Simulation summary

PBEsol ΔSCF on r2SCAN+rVV10 geometries gives a surface O atom (bonded to 3 Al; accepting an H bond from O; 2.9 Å below the adsorbate-free surface's top heavy atom) beside reacted CF3COOH (split into C2F3O2 (on Al) and H (on O)) on amorphous Al2O3 with 7.2 OH groups/nm² (coverage = 0.90/nm2) (remark: its lab check passed, but had no case like this; one small patch, and a learned potential made the glass; the surface is metastable, as it has a lower form; other products may be lower) an O 1s BE (vs. E_vac of the adsorbate-free surface, one-point calibration to experiment) of 536.33 eV and an O 1s CLS relative to the substrate component of 0.29 eV.
PBEsol ΔSCF on r2SCAN+rVV10 geometries gives an O atom (in OH; bonded to H, and to Ir of the surface) of reacted EtCOOH (split into C3H5O (on Ir and O) and OH (on Ir)) on Ir(111) slab with a p(2×2) array of O adatoms in threefold fcc positions (¼ monolayer) (coverage = 0.98/nm2) (remark: its lab check passed, but had no case like this; other products may be lower) an O 1s core-level binding energy (CLBE, Fermi-level reference, aligned to one measured peak) of 529.80 eV.
PBEsol ΔSCF on r2SCAN+rVV10 geometries predicts that an O atom (in C6H14O3V; bonded to C and V; one of 2 alike) of the adsorbed product of the step O-H* + VO(OiPr)3 → O-VO(OiPr)2* + iPrOH on α-cristobalite SiO2(101) with 4.9 single silanols per nm² (coverage 0.61 per nm²) (remark: its lab check passed, but had no case like this; the product may have lower forms) has an O 1s BE (vs. E_vac of the adsorbate-free surface, one-point calibration to experiment) of 537.45 eV and an O 1s CLS relative to the substrate component of -0.49 eV.
r2SCAN ΔSCF on r2SCAN+rVV10 geometries gives an O atom (in CH3O2; bonded to C, and to Si of the surface) of reacted HCOOH (turned into CH3O2 (with H from the slab, on Si)) on Si0.5Ge0.5(100)-(2×1), with one H on each dimer atom (coverage 0.82 per nm²) (remark: one random arrangement of the alloy; other products may be lower) an O 1s BE (vs. E_vac of the adsorbate-free surface, one-point calibration to experiment) of 536.33 eV.